DFT results

| crystal | space group | case | functional | remark | result |
|---|---|---|---|---|---|
| acidic Si–O hydrolysis (cluster: SiH(GeH$_3$)$_2$-OH, model for: SiGe, etchant: aq. H$_3$O⁺) | - | 3 further explicit waters, etchant at 1 mol/L, associative path | ωB97M-V/C-PCM//B3LYP-D4 | this method missed its lab check; probably too high, as the hydronium must stay beside the bond | Δ‡G at 25 °C (greatest increase from the reactants or any preceding local minimum) 52.6 kJ/mol; log10 of the per-bond transition state theory rate in s⁻¹ at 25 °C in 1 M etchant 3.6 |
| BiSbTe$_3$ | P2/m | point defect Pt$_\text{Bi}$, an ordered alloy | DD-RSH-CAM | - | shortest Pt–Te separation, defect charge +1 2.71 Å; off-center displacement of Pt (charge state +1) 0.34 Å; shortest Pt–Te separation, defect charge 0 2.68 Å; off-center displacement of Pt (charge state 0) 0.28 Å; shortest Pt–Te separation, defect charge -1 2.65 Å; off-center displacement of Pt (charge state -1) 0.22 Å |
| solid Fe(C8H7)(C5H5) (C8H7 has SMILES CC#Cc1ccc[cH-]1) | - | molecular crystal, space group P-1, 4 formula units per primitive cell | rev-vdW-DF2 | this method missed its lab check on differences between like compounds; probably too high, as the crystal has no thermal expansion or disorder | entropy of sublimation at 298 K and 1 bar 210 J/(mol K) |
| formation of cyclo[CH$_2$CH$_2$CH$_2$CHCHCH]* and H* from cyclo[CH$_2$CH$_2$CH$_2$CH$_2$CHCH]* on the RuAl(110) facet with Al/Ru termination | - | - | RPBE//rev-vdW-DF2 | not checked against measurements | reaction energy with each species adsorbed separately -0.23 eV |
| tantalum nitride (TaN) | P$\bar{6}$m2 | cleavage along a (10$\bar{1}$0) plane doped with Si at Ta sites, WC-type structure, 2.95 Si per nm² or 1 per 4 primitive cells of the plane, neutral cell, cut between atomic planes 1.70 Å apart, with N outermost on one side and Ta on the other | r²SCAN | not checked against measurements; r2SCAN probably overstates the clean faces' magnetism; the clean faces are a reconstruction, which may need heat to form | relaxed ΔW$_{sep}$ per Si atom (bulk-to-surface E$_{seg}$, negative if embrittling) -0.99 eV; change in relaxed work of separation ΔW$_{sep}$/W$_{sep}$,0 relative to the pure crystal -11.3 %; relaxed work of separation W$_{sep}$ (both surfaces combined) 3.70 J m-2 |
| magnesium oxide (MgO) | - | point defect Pt$_\text{Mg}$, net spin 2 μB at charge 0 and 1 μB at charge -1 | DD-r²SCAN | such values missed their lab check | ΔE$_{rel}$ at q = 0, initial geometry q = -1 1.57 eV; mean number of phonons emitted (Huang–Rhys factor) on relaxing in charge state 0 from the charge -1 geometry 27; effective phonon frequency ħΩ for charge state 0 in the 0/-1 configuration coordinate diagram 51 meV; ΔE$_{rel}$ at q = -1, initial geometry q = 0 1.59 eV; mean number of phonons emitted (Huang–Rhys factor) on relaxing in charge state -1 from the charge 0 geometry 28; effective phonon frequency ħΩ for charge state -1 in the 0/-1 configuration coordinate diagram 51 meV |
| HfO2 | Pca21 | N on O's site, on the O site with 3 Hf neighbours at a mean 2.10 Å, net spin 0 μB at charge +3 and 1 μB at charge +2 | HSE06 | it has rearranged away from the named sites; a lower electronic state was found; such energies were too low in their lab check | vertical emission energy for recombination of a conduction band electron with the defect in charge state +3 0.63 eV; vertical optical ionization energy, hole to the valence band, initial charge state +3 5.46 eV |
| m-ZrO$_2$ | - | point defect Mn$_\text{Zr}$, charge 0, spin 3/2, about C1 symmetry, nucleus: Mn with 6 O at 1.84 to 2.16 Å, part of the defect and with the most spin | DD-PBE0 on HSE06 geometries | not checked against measurements | C$_Q$(⁵⁵Mn) -16.5 MHz |
| CH$_3$C(CH)OH(ads) → CH$_3$C(CH)O(ads) + H(ads) on Al/Cu-terminated η2-CuAl(001) in the b < c < a axis setting | - | - | harmonic transition-state theory on RPBE//rev-vdW-DF2 | - | log10 of the forward rate constant in s⁻¹ at 200 °C 9.8; log10 of the forward rate constant in s⁻¹ at 300 °C 10.4; log10 of the forward rate constant in s⁻¹ at 400 °C 10.8; log10(k$_{rev}$/s⁻¹) at 300 °C, per site at unit coverages 0.5 |
| amorphous multicomponent oxide with In, Ga and Zn cations in a mole ratio of 3:1:1 | - | O atom (bonded to 2 In and 1 Ga; 2.52 Å from the defect) at an O vacancy holding two H (charge +2; as one H on metal and a hydroxyl; the missing O was bonded to 4 In; nearest metals In at 2.1 Å, In at 2.5 Å, In at 2.6 Å, In at 3.1 Å and In at 3.7 Å) | r²SCAN | not checked against measurements; a learned potential made the glass; without the cell's charged background, about 0.2 eV higher per unit of positive charge; with the core hole its sign may differ | initial-state O 1s core-level shift (CLS) from the mean O binding energy in the defect-free film 0.03 eV; change in the atom's initial-state O 1s binding energy on introducing the defect -0.01 eV |
| gas-phase dissociative electron attachment e⁻ + CoF(iPr-amd) → CoF⁻ + iPr-amd | - | iPr-amd: N,N'-diisopropylacetamidinato | ωB97M-V//ωB97X-D3(BJ) | not checked against measurements | thermochemical threshold at 0 K 2.62 eV |
| amorphous GaZnO_x (Ga/Zn = 2/1) | - | O atom (bonded to 2 Ga and 1 Zn at 1.83 to 1.96 Å) (the lower in coupling of 2 such), defect-free, quenched sample 8 | HSE06 on r²SCAN geometries | such values missed their lab check; a learned potential made the glass | ¹⁷O NMR quadrupolar coupling parameter C_Q -4.94 MHz |
| the gas-phase silylation Pt(acac)2 + SiHCl3 → Pt(SiCl3)(acac) + Hacac | - | Hacac: acetylacetone (enol), acac: acetylacetonate | transition-state theory with Eckart tunneling on r²SCAN-D4//ωB97X-D3(BJ) | not checked against measurements | log₁₀[k$_∞$(100 °C)/(cm³ molec⁻¹ s⁻¹)] -27.7; log₁₀[k$_∞$(200 °C)/(cm³ molec⁻¹ s⁻¹)] -25.0; log₁₀[k$_∞$(300 °C)/(cm³ molec⁻¹ s⁻¹)] -23.2; log₁₀[k$_∞$(400 °C)/(cm³ molec⁻¹ s⁻¹)] -21.9 |
| quartz (SiO$_2$) | P3$_2$21 | C$_\text{Si}$-Na$_\text{i}$ complex, charge 0, spin 1/2, about C1 symmetry, nucleus: Si with 4 O at 1.60 to 1.65 Å, 2.69 Å from the atom with the most spin | HSE06 | the isotropic part lacks core polarization | ²⁹Si Fermi contact term -16.4 MHz; anisotropic HF interaction constant b for ²⁹Si (defined by A∥ = a + 2b) -1.85 MHz |
| rutile TiO$_2$ | - | point defect Re$_\text{Ti}$, net spin 1 μB at charge +2 and 2 μB at charge +1, in a metastable form at charge +1 | HSE06 | depends on the cell's size | ΔQ in the one-dimensional configuration coordinate diagram (+2/+1) 1.96 amu^½ Å; largest single-atom relaxation between charge states +2 and +1 0.09 Å |
| Cu2Al3 | P-3m1 | free-standing 2.99 nm thick (0001) film, 30 atomic layers, both faces Al-terminated and cut 0.95 Å above the next Cu layer, 300 K, current along [11-20] | PBEsol on rescaled r²SCAN geometries | not checked against measurements; run without spin, though it may be magnetic | width-normalized ballistic conductance 24.2 G₀/nm; area-specific ballistic conductance G$_{bal}$/A 0.626 ×10¹⁵ S/m²; conductance per unit cross section relative to bulk in the ballistic limit 1.08; conductivity ratio σ/σ$_{bulk}$ assuming equal, constant relaxation times 0.826 |
| Si(100)-2×1 fully covered by F-Si-Si-F dimers | - | one impact of a neutral 75 eV Ar atom, incident along the normal, aimed at a point 0.1 Å from the middle of the widest gap between the top atoms, on a line that passes 1.89 Å from Si 1.2 Å below the top and 0.15 Å from Si 2.5 Å below the top, slab at 0 K, depths below the host's highest atom, negative above it | r²SCAN molecular dynamics | one trajectory, not a mean | E$_{kin}$,slab(t = 0.7 fs) 0.00 eV; E$_{kin}$,slab(t = 4.1 fs) 0.00 eV; E$_{kin}$,slab(t = 7.5 fs) 0.00 eV; E$_{kin}$,slab(t = 10.9 fs) 0.00 eV; E$_{kin}$,slab(t = 14.4 fs) 0.01 eV; E$_{kin}$,slab(t = 17.8 fs) 0.02 eV |
| C on Ga's site with added H near the interface of Al2O3 on GaN(0001) | - | 5.9 Å into the GaN from interface 1, the Ga face, (0001), of GaN against Al2O3 | HISS | one site in one model; not checked against measurements | dissociation energy for release of a free H atom, defect charge q = 0 in both initial and final states 3.60 eV; H binding energy E$_b$ (free-atom reference, positive if bound, E$_F$ at the GaN CBM) 3.60 eV |
| Si–Si bond oxidation by H$_2$O$_2$ in the presence of NH$_3$ in water (SiF$_3$-SiH$_3$ cluster model of Si) | - | 3 further explicit waters, etchant at 1 mol/L, its parts already together, multistep oxidation | r²SCAN-D4/SMD//B3LYP-D4 | this method missed its lab check | relative Gibbs energy of the pre-reactive complex (25 °C, separated reactants as zero) 25.1 kJ/mol; relative Gibbs energy of TS1 (Si-O formation, 25 °C, separated reactants taken as zero) 29.5 kJ/mol; relative free energy ΔG of the adduct IM1 at 25 °C (separated reactants taken as zero) 19.2 kJ/mol; G(INT2, adduct) − G(separated reactants) at 25 °C -25.6 kJ/mol; Gibbs free energy of TS3 relative to separated reactants, Si-O formation with Si-Si and O-O cleavage and H transfer, at 25 °C -30.3 kJ/mol; ΔG$_{PC}$ relative to isolated reactants (T = 25 °C) -567.6 kJ/mol |
| 2×1-reconstructed 3C-SiC(001) surface, otherwise fully H-terminated | - | reaction H(g) + NH2* → NH* + H2(g) (abstraction by a radical) at a surface Si atom, a neighbouring Si bears H, 1.52 nm² cell | r²SCAN+rVV10 | - | transition-state interatomic distance of the H–H bond made in the reaction 0.91 Å; R(N-H) in the transition-state geometry, bond broken 1.29 Å; lower bound on the imaginary mode frequency at the first-order saddle point 1336 1/cm |
| gallium arsenide (GaAs) | - | point defect Au$_\text{Ga}$, neutral, 2 unpaired electrons | r²SCAN + T-matrix and Boltzmann transport | this method missed its lab check; leaves out scattering by the defect's spin or reorientation; rough, as its electronic state depends on the k-points; sensitive to a small gap between the defect's levels | critical defect concentration for a 10% drop in κ$_L$ at 300 K 1.8e+18 cm⁻³; critical defect concentration for a 50% drop in κ$_L$ at 300 K 5.2e+19 cm⁻³ |
| an antiparallel bilayer of MgCl2 in AbC CbA stacking | - | sites lettered from the bottom, anions in capitals | optB86b-vdW | not checked against measurements | relative energy ΔE (reference: AbC AcB stacking) 49.20 meV per unit cell; interlayer distance between facing atomic planes 3.600 Å |
| Ga on Al's site near the interface of amorphous Al2O3 on amorphous In3GaZn2O8 | - | 0.3 Å into the amorphous In3GaZn2O8 from interface 1, at a site bonded to 5 O | TASK | one site in one model; shallow levels aren't counted | lowest-formation-energy charge state across the whole amorphous In$_3$GaZn$_2$O$_8$ band gap 0.00 e |
| elementary step CH$_3$OH(ad) → CH$_3$O(ad) + H(ad) on acac-modified Ir(211) (ligand density 1.6 nm⁻²) | - | 1.82 nm² cell, acac: acetylacetonate | optB88-vdW//rev-vdW-DF2 | the same calculation in rev-vdW-DF2 missed its lab check on clean surfaces' barriers; the layer has a lower arrangement that the search missed; the barrier may be too high, as the path starts above the reactants' lowest state; the search may have missed a lower arrangement of the layer; the clean surface's cell may differ in width | transition-state destabilization relative to the clean surface, both energies referenced to the gas (positive = less stable) 0.15 eV |